Computed values

Compound & Symmetry & Theory & Result \\
\hline
ordered YAs0.5P0.5 & R-3m & DFT (r2SCAN) & permittivity at 633 nm (ε1) 8.0; permittivity at 633 nm (ε2) 10 \\
Pd5Ge2 & C2/c & DFT (r2SCAN) & plasma frequency 3.25 eV; rms Fermi velocity 4.53 ×10⁵ m/s; resistivity times mean free path 23.0 ×10⁻¹⁶ Ω m²; lowest plasma frequency 2.74 eV; highest plasma frequency 3.52 eV; resistivity times mean free path along best axis 19.7 ×10⁻¹⁶ Ω m² \\
SrScNpO6 & P-31c & r2SCAN shifted to the HSE06 gap+SOC & onset of direct absorption at 1 per μm 2.89 eV; calculated onset above band gap 0.02 eV; onset of direct absorption at 10 per μm 4.03 eV; direct absorption at 589 nm 0.00 per μm; efficiency of an ideal solar cell 0.5 μm thick by direct absorption 5.5 % \\
MnPaSeS2 & P21/m & DFT (r2SCAN) & volume 22.0 Å³/atom \\
La2NiAu & P21/m & DFT (r2SCAN) & permittivity at 633 nm (ε1) -4.0; permittivity at 633 nm (ε2) 18 \\
CsTlOsCl6 & C2 & r2SCAN+rVV10 & energy of formation -1.15 eV/atom \\
RbTlHgCl4 & P21/m & r2SCAN+rVV10 shifted to the HSE06 gap & refractive index at 589 nm (along b) 1.84; refractive index at 589 nm (nearly perpendicular to the bc plane) 1.88; refractive index at 589 nm (at 3° from c) 1.96 \\
Ni2Cu2Zn & C2/m & DFT (r2SCAN) & reflectance (450 nm) 56 %; reflectance (550 nm) 58 %; reflectance (633 nm) 62 %; reflectance (650 nm) 62 % \\
Fe2Ti3Nb(PO4)6 & P1 & r2SCAN+U & volume 12.6 Å³/atom \\
P2H & C2/m & r2SCAN+rVV10 & bulk over shear modulus 1.47; longitudinal sound speed 4.53 km/s; transverse sound speed 2.71 km/s; mean sound speed 2.99 km/s; Debye temperature 348 K; minimum lattice thermal conductivity 0.84 W/(m K) \\
MnB2I8 & C2/m & r2SCAN+U+rVV10 shifted to the HSE06 gap & refractive index at 589 nm (along b) 2.11; refractive index at 589 nm (at 17° from a) 2.19; refractive index at 589 nm (at 23° from c) 2.23 \\
MgPd3Pt6 & P21/m & DFT (r2SCAN) & nearest neighbours (Mg–Pt) 2.70 Å; nearest neighbours (Pt–Pt) 2.73 Å; nearest neighbours (Pd–Pd) 2.76 Å \\
CaY2O2 & I4/mmm & r2SCAN+rVV10 & wavelength (dip in reflectance) 400 nm; reflectance (dip in reflectance) 4 % \\
SrPdGe2 & Cmcm & DFT (r2SCAN) & interband ε2 (0.5 eV) 44; interband ε2 (0.75 eV) 34; interband ε2 (1 eV) 20; interband ε2 (1.25 eV) 15; interband ε2 (1.5 eV) 12; interband ε2 (2 eV) 9.8 \\
Li2BaP2O7 & C2/c & DFT (r2SCAN) & mean Bader basin volume (Li) 3.1 Å³; mean Bader basin volume (Ba) 24.1 Å³; mean Bader basin volume (P) 2.8 Å³; mean Bader basin volume (O) 16.2 Å³ \\
sulvanite Cu3VS4 & P-43m & GW (G0W0 from r2SCAN) & quasiparticle weight at valence top 0.70; quasiparticle weight at conduction bottom 0.69 \\
BaIr2Si2 & I4/mmm & hybrid DFT (HSE06) & calculated band gap 0.00 eV \\
YRh3O6 & Cmmm & DFT (r2SCAN) & energy of formation -1.63 eV/atom \\
Ca2AlTiO6 & P21/c & DFT (r2SCAN) & volume 10.8 Å³/atom \\
Ca3Cu2Sn2P4 & P-3m1 & r2SCAN+rVV10 & resistivity times mean free path along worst axis 753 ×10⁻¹⁶ Ω m² \\
HfRuSb & F-43m & DFT (r2SCAN) & mean Bader charge (Hf) 1.63 e; mean Bader charge (Ru) -1.32 e; mean Bader charge (Sb) -0.30 e \\
Mn9Al2Si8O24(OH)8 & P-1 & r2SCAN+U & other spins edge below the valence band top 0.13 eV; other spins edge above the conduction band bottom 0.03 eV \\
MnAu5Al2 & Pbam & DFT (r2SCAN) & volume 16.6 Å³/atom \\
vacancy-ordered double perovskite Cs2PdBr6 & Fm-3m & r2SCAN+rVV10 & distance to the next valence band 0.00 eV \\
Cs2ZnPdF6 & Fm-3m & DFT (r2SCAN) & electrons per atom (filled shells, Cs 5p) 5.9; band centre from the valence band top (filled shells, Cs 5p) -5.70 eV; electrons per atom (filled shells, Zn 3d) 9.9; band centre from the valence band top (filled shells, Zn 3d) -4.34 eV; electrons per atom (filled shells, Pd 4d) 8.3; band centre from the valence band top (filled shells, Pd 4d) -1.83 eV \\
AgMg2GeTe4 & I-42m & r2SCAN+rVV10 & electrons per atom (filled shells, Ag 4d) 9.9; band centre from the Fermi level (filled shells, Ag 4d) -4.40 eV; electrons per atom (filled shells, Ge 4s) 1.7; band centre from the Fermi level (filled shells, Ge 4s) -8.51 eV; electrons per atom (filled shells, Ge 4p) 2.2; electrons per atom (filled shells, Te 5s) 1.8 \\
Rb3CeY2Te6 & C2/m & r2SCAN+rVV10 & energy above hull 2 meV/atom; cohesive energy 4.20 eV/atom; density 4.91 g/cm³; formation energy with spin-orbit coupling -1.651 eV/atom \\
CaMgGa & Pmmn & DFT (r2SCAN) & nearest neighbours (Mg–Ga) 2.85 Å; nearest neighbours (Ca–Ga) 3.17 Å \\
HgCd2Se3 & Cc & hybrid DFT (HSE06) & calculated band gap 0.93 eV \\
Ba3VO6 & Cmc21 & hybrid DFT (HSE06) & calculated least direct gap 1.13 eV \\
Zr3AgO & Pm-3m & DFT (r2SCAN) & magnetisation 0.049 T; spin polarisation at Fermi level 22 % \\
HfZrBiAs & P-3m1 & DFT (r2SCAN) & absorption of a small sphere in water (400 to 700 nm) 11 μm²/μm³; absorption of a small sphere in water (700 to 1350 nm) 6.0 μm²/μm³ \\